Compound & Symmetry & Theory & Remark & Result \\
\hline
TiGeSi2O8 & P3m1, #156 & GGA-PBEsol & doubtful & hole eff. mass (directional harmonic avg.) 1.912 m_0 \\
B2 WMo & Pm-3m, #221 & GGA-PBE & doubtful & average Fermi velocity 5.724 10⁵ m/s \\